Within r2SCAN+rVV10, the (010) surface of monoclinic Zn7Hg7CuGdSe8S8 [Cm] is found to have a surface energy of 0.47 J/m2.
Within r2SCAN+rVV10, the (001) surface of monoclinic Th3LaC4 [Cm] is found to have a surface energy of 0.78 J/m2.
Within r²SCAN, the (11-20) surface of C40 tantalum digermanide is found to have a surface energy of 1.54 J/m2.
The (310) surface of orthorhombic neodymium aluminate [Cmcm] was studied in r²SCAN, where its surface energy equals 1.11 J/m2.
Within r²SCAN, the (102) surface of tetragonal Ga5CoCa [P4/mmm] (no spin) is found to have a surface energy of 0.97 J/m2.
Within r2SCAN+U+rVV10, the (11-1) surface of triclinic Cr5Li4F30 [P-1] is found to have a surface energy of 0.22 J/m2.
Within r²SCAN, the (100) surface of tetragonal Ga2Ca3Te2O12 [I-42d] (remark: may be polar) is found to have a surface energy of 1.13 J/m2.
Within r²SCAN, the (110) surface of ErPt2 [Fd-3m] is found to have a surface energy of 1.54 J/m2.
The (100) surface of orthorhombic Hf3O3N2 [Cmc21] was studied in r²SCAN, where its surface energy equals 1.32 J/m2.
The (010) surface of Nb3N [Pnma] was studied in r²SCAN, where its surface energy equals 2.52 J/m2.
The (010) surface of SiTeS [Cc] was studied in r2SCAN+rVV10, where its surface energy equals 0.58 J/m2.
The (40-1) surface of monoclinic antimony monoiodide [C2/m] was studied in r2SCAN+rVV10, where its surface energy equals 0.16 J/m2.
The (010) surface of orthorhombic PdNiW [Pmmn] (no spin) was studied in r²SCAN, where its surface energy equals 2.49 J/m2.
Within r²SCAN, the (110) surface of monoclinic Mo15N16 [Cm] is found to have a surface energy of 2.22 J/m2.
Within r²SCAN, the (131) surface of orthorhombic Ag2ZrSe2O6F2 [Cmce] is found to have a surface energy of 0.44 J/m2.
The (11-20) surface of trigonal Bi3SBr7 [P3m1] was studied in r2SCAN+D4, where its surface energy equals 0.33 J/m2.